Simulation summary

When Mo substituting for Si (Mo_Si) in 4H-carborundum (space group No. 186) (4H polytype, charge -1, spin 3/2, on the quasi-cubic site of Si, about Cs symmetry, nucleus: Mo with 4 C at 2.05 to 2.09 Å, part of the defect and with the most spin) is calculated with PBEsol on HSE06 geometries, the ∫(ρ↑ − ρ↓) dV over the atom's Voronoi cell is 1.685 electrons.
When the band of the symmetric W-F stretch of F bonded to W (one mode per cell) at the reacting site after the step O-SiMe3* + WF6 → O-WF5* + SiMe3F (earlier: SiMe3(NMe2) binds at O-H and loses NMe2 as HNMe2) on hydroxylated α-cristobalite SiO2(101) (single silanols, 4.9 OH/nm²) (1.6 nm² surface cell) is calculated with DFT (PBEsol) (remark: the product may have lower forms), the mean length of the bonds involved in the stretch is 1.850 Å.
We ran r²SCAN with semicore states on an O atom (bonded to 2 In and 1 Ga at 1.82 to 2.14 Å) in In-Ga-Zn oxide (amorphous, 3:2:1 metal atomic ratio) (defect-free, melt-quenched sample 4) (remark: such values missed their lab check; a learned potential made the glass) and found that its ¹⁷O quadrupole coupling constant (C_Q) is 5.31 MHz.
When chlorine interstitial defect in amorphous In-Ga-Zn oxide of metal composition In:Ga:Zn = 1:1:4 (at a site where it rests at charge -1 as a chloride ion, with Cl bonded to Zn at 2.45 Å, Zn at 2.49 Å, Zn at 2.65 Å, Zn at 2.76 Å, Fermi level at the conduction band minimum, against ½Cl2) is calculated with DD-PBE0 (remark: a learned potential made the glass; not checked against measurements; one site in one model; includes a lasting rearrangement of the glass), the charged-state formation energy (q = -1) is -1.33 eV.